First-principles data

crystal & case & functional & remark & vacuum level at the polarization's positive face minus that at its negative face [eV] \\
\hline
vacuum-separated Hf$_{0.5}$Zr$_{0.5}$O$_2$ (101) slab containing 8 cation planes and constructed from the non-centrosymmetric orthorhombic structure (space group Pca2_1) & polar axis c, Hf and Zr in alternate planes, with 1 × (O²⁻ added on the positive face and O²⁻ taken off on the negative face) per 37 Å² cell & LDA on r²SCAN+rVV10 geometries & not checked against measurements; it may have no barrier to the lower form; only metastable & 2.21 \\
a free-standing (001) film of 6 cation layers cut from polar orthorhombic (Pca21) ZrO2 & polar axis c, with 2 × (OH⁻ added on the positive face and H⁺ added on the negative face) per 27 Å² cell, faces named by its polarization as cut & PBEsol on r²SCAN+rVV10 geometries & not checked against measurements; the film left that phase as it relaxed, and what it became depends on the search; sensitive to the arrangement of H & 0.00 \\
a free-standing (011) film of 5 cation layers cut from polar orthorhombic (Pmn21) HfO2 & indexed on a 3.4 × 5.1 × 3.8 Å cell, with 4 H2O taken up on each face per 43 Å² cell, faces named by its polarization as cut & r²SCAN on r²SCAN+rVV10 geometries & not checked against measurements; the film left that phase as it relaxed, and what it became depends on the search; some molecules are loosely bound and turn easily; sensitive to the arrangement of H & 0.90 \\